First-principles data

DFT-HSE06 predicts that H hopping between interstitial positions in ZnS (zinc-blende, singly positive) (remark: this method missed its lab check) has an energy barrier for migration in three dimensions of 0.63 eV.

DFT-r2SCAN predicts that the (001) face of Ir2SrAs2 (space group I4/mmm) (terminated by half a plane of Sr over As) has a perpendicular relaxation of the outermost strontium atoms away from the slab's central plane of -0.52 Å.

DFT-r2SCAN gives the (001) face of Ru2LaGe2 (space group I4/mmm) (terminated by half a plane of La over Ge) an electron work function of 2.25 eV.

DFT-r2SCAN predicts that the (110) face of pyrite-type PtP2 (space group Pa-3) (terminated by P over Pt2P2, from the bulk band edges) has an ionization potential (IP) of 5.50 eV.

r2SCAN with HSE06 band edges gives the P(Al) defect in Al2Sr3P4 (space group C2/c) (in the growth regime where the defect forms most readily) (remark: further charges may be stable) a formation energy in the +2 charge state with the Fermi level at the valence band maximum of -0.20 eV, a formation energy in the +1 charge state with the Fermi level at the valence band maximum of 0.63 eV, a formation energy in the 0 charge state with the Fermi level at the valence band maximum of 1.38 eV, a formation energy in the -1 charge state with the Fermi level at the valence band maximum of 3.08 eV and a formation energy in the -2 charge state with the Fermi level at the valence band maximum of 4.62 eV.

r2SCAN with HSE06 band edges predicts that I on Se's site in LiGeSe2 (space group P-1) (site 2i at 0.26 0.66 0.07, in the growth that favours it most) has a formation energy in the +1 charge state with the Fermi level at the valence band maximum of -0.15 eV and a formation energy in the -1 charge state with the Fermi level at the valence band maximum of 2.86 eV.

r2SCAN with HSE06 band edges gives N on O's site in Ca2SnO4 (space group Imma) (site 8h at 0 0.04 0.25) a number of unpaired spins in charge state 0 of 1 and a number of unpaired spins in charge state -1 of 0.00.

r2SCAN with HSE06 band edges gives the Li(Zn) defect in ZnHgS2 (space group Cm) (Wyckoff site 2a, x = 0.75, y = 0, z = 0.24) (remark: further charges may be stable) a (1+/1−) transition level above the valence band of 0.12 eV and a (1+/1−) transition level below the conduction band of 1.40 eV.

DFT-r2SCAN predicts that the (210) surface of cubic SrHfO3 (space group Pm-3m) (ending in HfO2 over SrO, from the bulk band edges) has an electron affinity of 1.16 eV.

r2SCAN+rVV10 with HSE06 band edges gives the V(Al) defect in Al2SbAs (space group I-42d) (in the growth regime where the defect forms most readily) (remark: further charges may be stable) a formation energy in the +1 charge state with the Fermi level at the valence band maximum of 2.83 eV, a formation energy in the 0 charge state with the Fermi level at the valence band maximum of 3.32 eV, a formation energy in the -1 charge state with the Fermi level at the valence band maximum of 3.82 eV, a formation energy in the -2 charge state with the Fermi level at the valence band maximum of 4.54 eV and a formation energy in the -3 charge state with the Fermi level at the valence band maximum of 5.94 eV.

r2SCAN+rVV10 with HSE06 band edges gives the Tm(Tb) defect in TbKS2 (space group R-3m) (in the growth regime where the defect forms most readily) a ΔHf (EF = E_VBM + Eg/2) of 0.05 eV.

DFT-HSE06 gives Ti on Nb's site in Ba6SnNb4O18 (space group R-3m) (site 6c at 0 0 0.28) a (1+/1−) transition level above the valence band of 0.97 eV and a (1+/1−) transition level below the conduction band of 3.80 eV.